Calculated properties

At the PBE0-D3(BJ)/SMD//B3LYP-D4 level, the formation of CH3(NH2) and SiF(OH)3 from Si(OH)3(NHCH3) and HF in aqueous solution (non-ionized species at 1 mol·L⁻¹ in pure water, solvent not modeled explicitly) (remark: checked against only a few measurements; the continuum hydrates HF too weakly) shows a Gibbs energy of reaction at 25 °C of -81.9 kJ/mol.

According to PBE0-D3(BJ)//ωB97X-D3(BJ), the gas-phase dissociative electron attachment e⁻ + (CH2SiCl2)2 → C2H3Cl4Si2⁻ (SMILES Cl[Si]1(Cl)[CH][Si](Cl)(Cl)C1) + H (parent molecule: 1,1,3,3-tetrachloro-1,3-disilacyclobutane) (remark: not checked against measurements) has a thermochemical threshold energy at 0 K of 0.94 eV.

At the PBE0-D3(BJ)//ωB97X-D3(BJ) level, gas-phase silyl group transfer between Ti(CH3)Cl3 and SiH4 producing Ti(SiH3)Cl3 and CH4 (remark: not checked against measurements) shows an activation enthalpy at 298 K (from separated reactants, singlet path) of 100.1 kJ/mol.

At the r2SCAN+rVV10 level, the surface obtained by adsorbing 10.1 HF per nm² on the bare (111) face of bixbyite-structured In2O3 (1.78 nm² supercell) (remark: a rebuilt layer, which a real surface needn't reach) shows a mean Bader charge (added F bonded to 1 In) of -0.77 e and a mean F-In bond length (added F bonded to 1 In) of 2.047 Å.

At the RPBE level, a 2-atom rhodium nucleus on the clean RuO2(110) surface (lowest-lying isomer found, unreacted with the support) (remark: the same calculation in r2SCAN+rVV10 missed its lab check; the slab's magnetism may be an artefact) shows a binding energy per atom against isolated adatoms (positive if bound) of 0.46 eV, an energy to detach one atom as an isolated adatom of 0.91 eV, an energy per atom relative to the bulk metal of 2.01 eV and a binding energy per atom against free atoms (positive if bound) of 2.98 eV.

According to hybrid DFT (HSE06), interstitial oxygen near the interface between amorphous HfO2 and the underlying amorphous InGaZn4O7 (1.9 Å from interface 1 in a-HfO2, coordinated by 2 Hf and 1 O in the +2 charge state and by 4 Hf in the -2 charge state) (remark: one site in one model; a metastable level; the glass itself may hold the carrier; this method missed its lab check; includes rebonding) has a mass-weighted displacement ΔQ between the charge states (0/-1) of 17.2 amu^½ Å.

According to ωB97M-V//ωB97X-D3(BJ), the gas-phase dissociation GaMe2(SiCl3)⁺ → GaMe2 + SiCl3⁺ (remark: not checked against measurements) has a dissociation energy at 0 K of 2.38 eV.

According to DFT (PBEsol), Sc on a lattice site in Au [Fm-3m] (remark: this method missed its lab check) has a relaxation volume of 1.7 Å³, a slope of the formation energy with tensile biaxial strain in the (111) plane of -12 meV/% and a slope of the formation energy with tensile strain under uniaxial stress along [100] of -1 meV/%.

At the hybrid DFT (HSE06) level, interstitial H near the interface of Al2O3 on As-terminated In0.5Ga0.5As(001) (9.2 Å into the In0.5Ga0.5As from interface 1, the upper As-terminated (001) face of In0.5Ga0.5As against Al2O3, bonded to 1 As + 1 In at charge +1, bonded to 1 Ga at charge -1) (remark: one site in one model; one charge is only metastable; its depth differs with its charge; this method missed its lab check) shows a transition level above valence band of In0.5Ga0.5As (+1/-1) of 0.77 eV, a transition level below conduction band of In0.5Ga0.5As (+1/-1) of -0.25 eV, a transition level above valence band of amorphous Al2O3 (+1/-1) of 4.83 eV and a transition level below conduction band of amorphous Al2O3 (+1/-1) of 0.61 eV.

At the scalar-relativistic CCSD(T) level, an isolated neutral Cs–Os atom pair (lowest-energy electronic solution found, vs. two non-interacting atoms) (remark: not checked against measurements; lacks spin-orbit coupling, which matters here) shows an interaction energy (1.2 Å apart) of 139.0 eV, an interaction energy (1.3 Å apart) of 90.27 eV, an interaction energy (1.4 Å apart) of 58.41 eV, an interaction energy (1.5 Å apart) of 37.77 eV, an interaction energy (1.6 Å apart) of 24.01 eV and an interaction energy (1.8 Å apart) of 8.977 eV.

At the HSE06 on r2SCAN geometries level, a Ga atom (bonded to 4 O at 1.84 to 1.86 Å) in amorphous mixed oxide of indium, gallium and zinc in the atomic proportions 2:1:3 (pristine, quenched model 2) (remark: such values missed their lab check; a learned potential made the glass) shows a quadrupole coupling C_Q of ⁷¹Ga of -8.6 MHz.

According to LAK on r2SCAN geometries, an In atom (bonded to 5 O; 2.81 Å from the defect) at an O vacancy holding one H (charge +1; as H on metal; the missing O was bonded to 2 In, 1 Ga and 1 Zn; nearest metals Ga at 2.0 Å, Zn at 2.2 Å, In at 2.4 Å, In at 2.6 Å and In at 2.8 Å) in amorphous mixed oxide of indium, gallium and zinc in the atomic proportions 4:1:1 (remark: such values missed their lab check, which had only other elements; a learned potential made the glass) has a quadrupole coupling C_Q of ¹¹⁵In of 327 MHz.